{"formula": "cubic Sc2O3", "sg": "Ia-3", "case": "interstitial Pd", "xc": "r2SCAN with HSE06 band edges", "remark": "a lower state may be missing; less sure for a partly filled d or f shell; the host's gap may be too narrow", "transition level ε(2+/+) measured from the VBM [eV]": 2.29, "transition level ε(2+/+) measured down from the CBM [eV]": 3.40, "transition level ε(+/0) measured from the VBM [eV]": 2.89, "transition level ε(+/0) measured down from the CBM [eV]": 2.80}
{"formula": "cubic Al8SbAs7", "sg": "F-43m, No. 216", "case": "Pd_Al defect, ordered alloy, 16e, local environment 3As+1Sb, average bond 2.49 Å", "xc": "HSE06 hybrid DFT", "remark": "less sure for a partly filled d or f shell; a lower state may be missing", "transition level ε(+/0) measured from the VBM [eV]": 0.21, "transition level ε(+/0) measured down from the CBM [eV]": 1.46, "transition level ε(0/−) measured from the VBM [eV]": 0.91, "transition level ε(0/−) measured down from the CBM [eV]": 0.76}
{"formula": "rutile TiO2", "case": "substitutional vanadium on the titanium site, μ_tot(q = +1) = 0 μB, μ_tot(q = 0) = 1 μB", "xc": "DD-r2SCAN", "remark": "depends on the cell's size", "transition level ε(+/0) measured from the VBM [eV]": 1.74, "transition level ε(+/0) measured down from the CBM [eV]": 1.73}
{"formula": "ZrHfO4", "sg": "Pc, No. 7", "case": "Al_Zr–H_i center, μ_tot(q = -1) = 1 μB, μ_tot(q = -2) = 0 μB, q = -1 in a metastable atomic configuration", "xc": "DD-r2SCAN", "remark": "one charge is never the lowest (negative U)", "transition level ε(−/2−) measured from the VBM [eV]": 2.88, "transition level ε(−/2−) measured down from the CBM [eV]": 3.45}